First-principles data

PBEsol predicts that a substitutional nickel impurity at the silicon site (NiSi) (site 4 of 6) in tetragonal Ru5Co3Ge2Si6 [P4mm] (Ni doping level: 16.7%) has a lattice constant a of 2.904 Å, a lattice constant c of 22.61 Å, a mean distance from the doped site to its 14 nearest neighbours of 2.648 Å and a change in volume per atom of -0.569 %. r2SCAN gives Y3Zr3TaN8 [R-3m] a lattice constant a of 6.518 Å and a lattice constant c of 16.54 Å. r2SCAN predicts that a substitutional germanium impurity at the silicon site (GeSi) in tetragonal CaMnFeSi2 [I-4m2] (Ge doping level: 25%) has a lattice constant a of 3.884 Å, a lattice constant c of 10.69 Å, a mean distance from the doped site to its 5 nearest neighbours of 2.471 Å and a change in volume per atom of 1.969 %. r2SCAN predicts that a substitutional silver impurity at the titanium site (AgTi) in trigonal Zr3Ti3NiSb2 [P31m] (on 1 of 9 sublattice sites) has a lattice constant a of 7.366 Å, a lattice constant c of 3.724 Å, a mean distance from the doped site to its 2 nearest neighbours of 2.609 Å and a change in volume per atom of -0.100 %. r2SCAN gives a substitutional iron impurity at the ruthenium site (FeRu) in hexagonal TaMoRu3Pt3 [P-6m2] (on 1 of 9 sublattice sites) a lattice constant a of 5.543 Å, a lattice constant c of 4.420 Å, a mean distance from the doped site to its 12 nearest neighbours of 2.745 Å and a change in volume per atom of -0.225 %. rVV10 gives orthorhombic Nb2MoReSe8 [Pmm2] a lattice constant a of 3.469 Å, a lattice constant b of 12.59 Å and a lattice constant c of 5.953 Å. r2SCAN predicts that a substitutional arsenic impurity at the germanium site (AsGe) (site 2 of 3) in orthorhombic Nb2W2Ge3Si5 [Pmm2] (on 1 of 6 sublattice sites) has a lattice constant a of 4.648 Å, a lattice constant b of 4.651 Å, a lattice constant c of 8.096 Å, a mean distance from the doped site to its 10 nearest neighbours of 2.699 Å and a change in volume per atom of 0.054 %. r2SCAN gives a substitutional antimony impurity at the lead site (SbPb) in inverse perovskite Ba3PbO [Pm-3m] (on 1 of 7 sublattice sites) a lattice constant a of 5.475 Å, a mean distance from the doped site to its 12 nearest neighbours of 3.883 Å and a change in volume per atom of -0.581 %. r2SCAN+D3(BJ) predicts that a substitutional tin impurity at the zirconium site (SnZr) (site 1 of 2) in trigonal Hf3Zr2Se6Te4 [P3m1] (on 1 of 6 sublattice sites) has a lattice constant a of 3.853 Å, a lattice constant c of 32.29 Å, a mean distance from the doped site to its 6 nearest neighbours of 2.848 Å and a change in volume per atom of 0.892 %. r2SCAN gives Pb substituting for Sn (11-fold site) in Pd2Sn [P-62m] (16.7% Pb) a lattice constant a of 7.417 Å, a lattice constant c of 3.253 Å, a mean distance from the doped site to its 11 nearest neighbours of 2.908 Å and a change in volume per atom of 1.370 %. PBEsol predicts that a substitutional sulfur impurity at the oxygen site (SO) in tetragonal spinel nickel rhodite (on 1 of 16 sublattice sites) has a lattice constant a of 5.996 Å, a lattice constant c of 8.534 Å, a mean distance from the doped site to its 4 nearest neighbours of 2.166 Å and a change in volume per atom of 2.709 %. PBEsol predicts that a substitutional thallium impurity at the zinc site (TlZn) in monoclinic ZnN6 [C2] (on 1 of 4 sublattice sites) has a lattice constant a of 11.54 Å, a lattice constant b of 5.737 Å, a lattice constant c of 7.322 Å, a mean distance from the doped site to its 4 nearest neighbours of 2.460 Å and a change in volume per atom of 9.407 %. r2SCAN predicts that trigonal MgCd2SeTe2 [P3m1] has a lattice constant a of 4.508 Å and a lattice constant c of 22.07 Å. r2SCAN predicts that a substitutional manganese impurity at the vanadium site (Mn_{V}) (site 1 of 4) in rhombohedral HfNbV2C4 [R3m] (Mn doping level: 25%) has a lattice constant a of 3.106 Å, a lattice constant c of 59.46 Å, a mean distance from the doped site to its 6 nearest neighbours of 2.104 Å and a change in volume per atom of -0.343 %. r2SCAN gives a substitutional manganese impurity at the tantalum site (MnTa) in MAX-phase Ta2GaC (on 1 of 16 sublattice sites) a lattice constant a of 3.101 Å, a lattice constant c of 13.54 Å, a mean distance from the doped site to its 3 nearest neighbours of 2.147 Å and a change in volume per atom of -0.531 %. r2SCAN gives MgLaNO [Pmc21] a lattice constant a of 3.979 Å, a lattice constant b of 6.030 Å and a lattice constant c of 5.466 Å. r2SCAN gives a substitutional silver impurity at the ruthenium site (AgRu) in C54 RuAl2 (on 1 of 8 sublattice sites) a lattice constant a of 4.732 Å, a lattice constant b of 8.036 Å, a lattice constant c of 8.863 Å, a mean distance from the doped site to its 10 nearest neighbours of 2.710 Å and a change in volume per atom of 2.191 %. r2SCAN predicts that Ta3Mo4 [I4/mmm] has a lattice constant a of 3.206 Å, a lattice constant c of 22.54 Å, a density of 13.29 g/cm³, a mean distance to the nearest neighbour of 2.756 Å and a shortest distance between two atoms of 2.718 Å. r2SCAN gives orthorhombic Ag2H2F5 [Immm] a lattice constant a of 3.481 Å, a lattice constant b of 4.918 Å, a lattice constant c of 14.00 Å, a density of 4.334 g/cm³, a mean distance to the nearest neighbour of 1.491 Å and a shortest distance between two atoms of 1.011 Å. r2SCAN predicts that Ac2FeN3 [Immm] has a lattice constant a of 3.858 Å, a lattice constant b of 3.910 Å and a lattice constant c of 13.07 Å. r2SCAN predicts that Pb substituting for Bi in Ba5Sn2Bi [Fmmm] (1 in 4) has a lattice constant a of 12.96 Å, a lattice constant b of 12.96 Å, a lattice constant c of 16.78 Å, a mean distance from the doped site to its 10 nearest neighbours of 3.869 Å and a change in volume per atom of 0.451 %. r2SCAN predicts that Sc2IrCu [P4/mmm] has a lattice constant a of 4.593 Å and a lattice constant c of 3.169 Å. r2SCAN predicts that cubic Pd7Ag [Fm-3m] has a lattice constant a of 7.872 Å. r2SCAN predicts that a substitutional bismuth impurity at the tellurium site (BiTe) in orthorhombic Cu2CdGeSe2Te2 [Fmm2] (on 1 of 8 sublattice sites) has a lattice constant a of 8.372 Å, a lattice constant b of 8.529 Å, a lattice constant c of 11.62 Å, a mean distance from the doped site to its 4 nearest neighbours of 2.694 Å and a change in volume per atom of 0.490 %. HSE06 predicts that orthorhombic Cs2SeS2 [Cmc2_1] has a lattice constant a of 7.885 Å, a lattice constant b of 11.16 Å, a lattice constant c of 8.339 Å, a density of 3.700 g/cm³, a mean distance to the nearest neighbour of 2.746 Å and a mean distance from S to its nearest neighbour of 2.214 Å. r2SCAN gives a substitutional titanium impurity at the manganese site (TiMn) in full-Heusler MnCo2Ge (on 1 of 8 sublattice sites) a lattice constant a of 5.702 Å, a mean distance from the doped site to its 8 nearest neighbours of 2.466 Å and a change in volume per atom of 0.868 %. r2SCAN gives a substitutional tin impurity at the gallium site (SnGa) in tetragonal La2InGa [P4/mmm] (on 1 of 8 sublattice sites) a lattice constant a of 3.859 Å, a lattice constant c of 7.823 Å, a mean distance from the doped site to its 8 nearest neighbours of 3.347 Å and a change in volume per atom of 0.910 %. r2SCAN predicts that a substitutional silicon impurity at the iron site (SiFe) in L10 NiFe [P4/mmm] (on 1 of 16 sublattice sites) has a lattice constant a of 2.517 Å, a lattice constant c of 3.515 Å, a mean distance from the doped site to its 12 nearest neighbours of 2.491 Å and a change in volume per atom of -0.289 %. r2SCAN gives a substitutional bismuth impurity at the antimony site (BiSb) (site 2 of 2) in rhombohedral Al2PSb [R3m] (on 1 of 8 sublattice sites) a lattice constant a of 4.124 Å, a lattice constant c of 40.58 Å, a mean distance from the doped site to its 4 nearest neighbours of 2.653 Å and a change in volume per atom of 0.535 %. r2SCAN gives a substitutional manganese impurity at the tantalum site (MnTa) (site 3 of 3) in monoclinic HfTa5C6 [C2/m] (on 1 of 15 sublattice sites) a lattice constant a of 5.503 Å, a lattice constant b of 9.497 Å, a lattice constant c of 5.486 Å, a mean distance from the doped site to its 6 nearest neighbours of 2.219 Å and a change in volume per atom of -0.417 %. r2SCAN gives Pb substituting for In (8-fold site) in La3Zn8In3 [C2/m] (1 in 6) a lattice constant a of 14.28 Å, a lattice constant b of 9.917 Å, a lattice constant c of 4.475 Å, a mean distance from the doped site to its 2 nearest neighbours of 2.742 Å and a change in volume per atom of 0.947 %. r2SCAN predicts that monoclinic Mo4P3As5 [Cm] has a lattice constant a of 8.870 Å, a lattice constant b of 3.263 Å and a lattice constant c of 13.39 Å.